Simulation summary

## reaction Ru(cymene)(chd)* + O* → Ru(cyclo[C(C(CH3)2)CHCHC(CH3)CHCH])(chd)* + OH* on Ru(0001) precovered with 7.5 O per nm², 1.59 nm² cell, chd: 1,3-cyclohexadiene, cymene: p-cymene
optB88-vdW//rev-vdW-DF2 results
remark: the same calculation in rev-vdW-DF2 missed its lab check on clean surfaces' barriers; includes a transfer of charge that depends on the cell, and is probably overstated
activation barrier from the separately adsorbed reactants: 0.90 eV

## Ta(CH3)2(NH)Cl2* + H* → Ta(CH3)(NH)Cl2* + CH4* on the N-terminated ε-TaN(10-11) surface
r²SCAN+rVV10//rev-vdW-DF2 results
remark: the same calculation in rev-vdW-DF2 missed its lab check; a lower path, on which other bonds change too, may exist; the barrier may be far too high, as the path may not begin at the reactant's lowest pose
activation barrier from the separately adsorbed reactants: 2.18 eV

## reaction Ir(C2H4)2(Cp)* + H* → Ir(C2H4)2* + CpH* on Ir(100)
RPBE//rev-vdW-DF2 results
remark: only an estimate, as no saddle converged
activation barrier from the separately adsorbed reactants: 0.41 eV

## NH3* + F* → NH2* + HF* step on the (111) surface of Pt
r²SCAN+rVV10//rev-vdW-DF2 results
remark: the same calculation in rev-vdW-DF2 missed its lab check; a lower minimum lies just before the saddle
activation barrier from the separately adsorbed reactants: 0.65 eV

## the reaction MoI4* + H* → MoI3* + HI* on Si-terminated tetragonal MoSi2(112) precovered with 7.3 H per nm², 1.24 nm² cell
RPBE//rev-vdW-DF2 results
remark: the surface itself rearranges; the layer rearranges into a higher form than its reference, and a lower one may exist; it may split as it lands; only an estimate, as no saddle converged
activation barrier from the separately adsorbed reactants: 1.92 eV

## reaction RhCp(CO)2* + H* → Rh(CO)2* + CpH* on Rh(211) precovered with 11.2 H per nm², 1.78 nm² surface supercell
optB88-vdW//rev-vdW-DF2 results
remark: the same calculation in rev-vdW-DF2 missed its lab check on clean surfaces' barriers; an adsorbate's ring lies on the surface, and has nearly left its metal; the barrier may be too low, as DFT didn't follow the whole path; DFT didn't follow the whole path
activation barrier from the separately adsorbed reactants: 0.79 eV

## step Si2H6* + Cl* -> SiH3SiH2* + HCl* over Ni/Si-terminated NiSi(010), axes b < a < c
RPBE//rev-vdW-DF2 results
remark: an adsorbate has partly split; the barrier may be far too high, as the path may not begin at the reactant's lowest pose
activation barrier from the separately adsorbed reactants: 1.26 eV

## reaction Zr(CH3)CpCl2* + H* → ZrCpCl2* + CH4* on Al-terminated D023-ZrAl3(110)
r²SCAN+rVV10//rev-vdW-DF2 results
remark: the same calculation in rev-vdW-DF2 missed its lab check
activation barrier from the separately adsorbed reactants: 0.90 eV

## elementary step Si3H8(ads) + F(ads) → SiH3SiH2SiH2(ads) + HF(ads) on Si-terminated Mo3Si(110) at a precoverage of 14.8 F nm⁻², 1.35 nm² surface supercell
optB88-vdW//rev-vdW-DF2 results
remark: the same calculation in rev-vdW-DF2 missed its lab check on clean surfaces' barriers; the surface itself rearranges; the layer rearranges into a lower form than its reference; it may split as it lands; the layer has a lower arrangement that the search missed; the barrier may be too high, as the path starts above the reactants' lowest state; the layer rearranges into a higher form than its reference, and a lower one may exist; may include a further rebuilding of the surface
activation barrier from the separately adsorbed reactants: 2.71 eV

## formation of SiH3SiH2* and HI* from Si2H6* and I* on the silicon-terminated TiSi(210) surface (indexed with b < c < a)
optB88-vdW//rev-vdW-DF2 results
remark: the same calculation in rev-vdW-DF2 missed its lab check; an adsorbate has partly split; only an estimate, as no saddle converged
activation barrier from the separately adsorbed reactants: 1.46 eV

## surface step TaBr5* + Al* → TaBr4* + AlBr* on the Al-terminated Al3Ta(110) surface carrying 17.2 preadsorbed Al per nm², 1.4 nm² surface supercell
rev-vdW-DF2 results
remark: this method missed its lab check on clean surfaces' barriers; the saddle has no imaginary mode on a rigid slab
activation barrier from the separately adsorbed reactants: 0.23 eV

## Al(CH3)3Cl + NiCl → Al(CH3)2Cl + Ni(CH3)Cl reaction with all species adsorbed on Al-terminated NiAl(100)
r²SCAN+rVV10//rev-vdW-DF2 results
remark: the same calculation in rev-vdW-DF2 missed its lab check; a bond is so stretched that an adsorbate may be little more than its pieces; the saddle has no imaginary mode on a rigid slab; close to its periodic image, so may depend on the cell's size
activation barrier from the separately adsorbed reactants: 0.65 eV

## reaction Ti(CH3)Cl3* + H* → TiCl3* + CH4* on Al-terminated γ-TiAl(110) precovered with 8.8 H per nm², 1.37 nm² surface supercell
r²SCAN+rVV10//rev-vdW-DF2 results
remark: the same calculation in rev-vdW-DF2 missed its lab check on clean surfaces' barriers; the energy of spin polarization is rev-vdW-DF2's; the slab's lower magnetic state isn't used
activation barrier from the separately adsorbed reactants: 0.89 eV

## Langmuir–Hinshelwood step Al(CH3CH(CH2)CH3)3* + RuCl4* → Al(CH3CH(CH2)CH3)3Cl* + RuCl3* on the Al-terminated RuAl(100) slab
r²SCAN+rVV10//rev-vdW-DF2 results
remark: the same calculation in rev-vdW-DF2 missed its lab check; a lower minimum lies just before the saddle; further bonds break past the saddle
activation barrier from the separately adsorbed reactants: 0.39 eV

## the reaction Zr(MeCp)* + H* → Zr* + MeCpH* on Si-terminated ZrSi2(021) (axes c < a < b), MeCpH: 1-methylcyclopentadiene
r²SCAN+rVV10//rev-vdW-DF2 results
remark: the same calculation in rev-vdW-DF2 missed its lab check; the path's real top is probably higher; only an estimate, as no saddle converged
activation barrier from the separately adsorbed reactants: 3.29 eV

## the reaction MoHF4* + H* → MoF4* + H2* on Mo(110)
r²SCAN+rVV10//rev-vdW-DF2 results
remark: the same calculation in rev-vdW-DF2 missed its lab check; only an estimate, as no saddle converged
activation barrier from the separately adsorbed reactants: 0.57 eV

## Al(CH3)3 + NiCl2 → Al(CH3)3Cl + NiCl reaction with all species adsorbed on Al-terminated Ni2Al3(10-11)
RPBE//rev-vdW-DF2 results
remark: further bonds break past the saddle
activation barrier from the separately adsorbed reactants: 0.91 eV

## the reaction TiCpCl3* + SiH3* → TiCpCl2* + SiH3Cl* on Si/Ti-terminated C54-TiSi2(131) (axes a < b < c)
rev-vdW-DF2 results
remark: this method missed its lab check; a much lower path may exist
activation barrier from the separately adsorbed reactants: 1.94 eV

## *HfNI2 + *H → *HfNI + *HI on the mixed Hf/N-terminated HfN(100) surface
r²SCAN+rVV10//rev-vdW-DF2 results
remark: the same calculation in rev-vdW-DF2 missed its lab check; close to its periodic image, so may depend on the cell's size; freeing the products takes more than this barrier; the path's real top is probably higher; only an estimate, as no saddle converged; a reactant or product has no intact minimum
activation barrier from the separately adsorbed reactants: 3.22 eV

## CoH* + H* → Co* + H2* on Co/Si-terminated CoSi2(110)
r²SCAN+rVV10//rev-vdW-DF2 results
remark: the same calculation in rev-vdW-DF2 missed its lab check; only an estimate, as no saddle converged
activation barrier from the separately adsorbed reactants: 0.41 eV

## the reaction Co(EtCp)2* + O* → Co(EtCp)* + cyclo[C(CH2CH3)(O)CHCHCHCH]* on Co(0001)
r²SCAN+rVV10//rev-vdW-DF2 results
remark: the same calculation in rev-vdW-DF2 missed its lab check; its magnetic state may differ from rev-vdW-DF2's; the program warned about an electronic state; the path may rise further; only an estimate, as no saddle converged
activation barrier from the separately adsorbed reactants: 1.72 eV

## step Ti(CH3)Cl3(ad) + Si(ad) → Ti(CH3)Cl2(ad) + SiCl(ad) on the Si/Ti termination of Ti5Si3(0001)
optB88-vdW//rev-vdW-DF2 results
remark: the same calculation in rev-vdW-DF2 missed its lab check; the program warned about an electronic state; the barrier may be too low, as DFT didn't follow the whole path
activation barrier from the separately adsorbed reactants: 0.85 eV

## reaction Al(CH3)3* + CuI* → Al(CH3)3I* + Cu* on Al/Cu-terminated η2-CuAl(001) (axes b < c < a)
rev-vdW-DF2 results
remark: this method missed its lab check; further bonds break past the saddle
activation barrier from the separately adsorbed reactants: 1.11 eV

## the reaction TiCpCl3* + H* → TiCpCl2* + HCl* on Al-terminated Al3Ti(110) precovered with 17.1 H per nm², 1.4 nm² cell
RPBE//rev-vdW-DF2 results
remark: the layer rearranges into a higher form than its reference, and a lower one may exist; the search may have missed a lower arrangement of the layer
activation barrier from the separately adsorbed reactants: 2.18 eV